crystal  symmetry  case  method  result
K₅Ni₂O₆  Immm, No. 71  -  r²SCAN  formation energy -1.27 eV/atom
LiCoFe₄O₈  R3m, No. 160  -  r2SCAN+U  density 4.82 g/cm³; energy above competing phases 45 meV/atom
Cs₂NaTlW₂O₈  P3̄m1, No. 164  -  HSE  net magnetic moment 0.00 μB/atom
half-Heusler YNiBi  F-43m  -  r2SCAN+rVV10  density 8.95 g/cm³; energy above competing phases -6 meV/atom; cohesive energy 4.70 eV/atom
ScMgSi  Cmcm, No. 63  -  r²SCAN  volume 19.3 Å³/atom
NaSnPS  I2₁2₁2₁, No. 24  -  r2SCAN+rVV10  computed band gap 1.70 eV
KVTeO₆  P3, No. 143  -  r2SCAN+rVV10  volume 14.6 Å³/atom
Th₂Sn  P6₃/mmc, No. 194  -  r²SCAN  volume 30.2 Å³/atom
OsSi₂P₄  Pmn2₁, No. 31  -  r²SCAN  density 5.31 g/cm³; cohesive energy 4.72 eV/atom
RbBa₂Nb₃O₁₀  P4/mmm, No. 123  -  HSE  computed band gap 2.81 eV
TiCu₂Si₂  I4/mmm, No. 139  -  r2SCAN+rVV10  formation energy -0.31 eV/atom
MoBr₂Cl₄  C2/m, No. 12  -  HSEsol  net magnetic moment 0.00 μB/atom
Cs₂CoVCl₆  Pmma, No. 51  -  r2SCAN+U+rVV10  largest atomic moment 2.67 μB; magnetisation 0.00 T; lead of parallel spins over the best other order -68 meV per magnetic atom
BeCO₃  Ama2, No. 40  -  GGA-PBE  density 2.15 g/cm³; cohesive energy 6.12 eV/atom
CuTe₂I  P2₁/c, No. 14  -  GGA-PBE  formation energy -0.12 eV/atom
LuCo₅  P6/mmm, No. 191  j: 1.0, double counting: fixed, kelvin: 600  PBEsol+DMFT at 600 K with J = 1 eV and a fixed double counting  magnetic ions' share of the states at the poorer edge of the gap by DMFT, taken as 0 if there is no gap or a wide band sets it 0.0 %
NiTh₂N₃  Immm, No. 71  -  r2SCAN linear response  Curie-Weiss temperature by linear response 72 K
Ti5Al11  P4mm  -  r²SCAN  volume 15.7 Å³/atom
NaLuTe₂  R3̄m, No. 166  -  HSE  computed band gap 1.88 eV
huntite-type LaFe₃(BO₃)₄  -  -  r2SCAN+U  spin polarisation of a current along its best direction 0.0 %; largest altermagnetic splitting 0.00 eV; mean altermagnetic splitting 0.000 eV
Rb₂KCdF₅  P4/mmm, No. 123  -  r²SCAN  computed band gap 4.59 eV
Rb₂SeS₄  C2/m, No. 12  -  r2SCAN+rVV10  net magnetic moment 0.00 μB/atom
LaCrN₂  P4/mmm, No. 123  -  GGA-PBE  net magnetic moment 0.00 μB/atom
Ta₃Mn₈Al₅  I4/mmm, No. 139  double counting: fixed, kelvin: 600  PBEsol+DMFT at 600 K with a fixed double counting  magnetic ions' share of the states at the poorer edge of the gap by DMFT, taken as 0 if there is no gap or a wide band sets it 0.0 %
KMn₂Cl₆  I4̄2m, No. 121  -  r2SCAN+U+rVV10  density 2.69 g/cm³; energy above competing phases 68 meV/atom; states at Fermi level 0.16 per eV per atom
YPd₂Si  Pnma, No. 62  -  r²SCAN  density 7.82 g/cm³; energy above competing phases -12 meV/atom; cohesive energy 5.25 eV/atom; states at Fermi level 0.36 per eV per atom
TlLuYCl₇  R3, No. 146  -  HSE  computed least direct gap 5.69 eV; density 3.98 g/cm³; energy above competing phases 27 meV/atom
TlAg₄CuSe₃  C2/m, No. 12  -  r²SCAN  formation energy -0.19 eV/atom
K₂ZrSiO₅  Pnma, No. 62  -  r²SCAN  density 3.67 g/cm³; energy above competing phases -46 meV/atom; cohesive energy 5.91 eV/atom
SrP₂N₄  P6₃22, No. 182  -  r²SCAN  net magnetic moment 0.00 μB/atom
Na₃BiZnS₄  R3m, No. 160  -  r2SCAN+rVV10  density 4.03 g/cm³; cohesive energy 3.19 eV/atom
Ni2ZnB  C2/m  no spin  r²SCAN  formation energy -0.29 eV/atom